DD-PBE0 on HSE06 geometries gives the fluorine-fluorine pair (FO–FO) in hafnium dioxide in Pca2$_{1}$, no. 29 (charge +1, spin 1/2, on the O site with 3 Hf at a mean 2.10 Å and the O site with 3 Hf at a mean 2.10 Å, about C1 symmetry, nucleus: Hf with 7 O at 2.07 to 2.25 Å, 3.18 Å from the atom with the most spin) (remark: hardly checked against measurements for such a metal; this charge is never the stable one; the electron may be partly the host's own; the orbital term is left out, and may be large; the isotropic part lacks core polarization) an isotropic ¹⁷⁷Hf hyperfine coupling a of -7.24 MHz and an axial ¹⁷⁷Hf hyperfine coupling b (A∥ = a + 2b) of 8.14 MHz.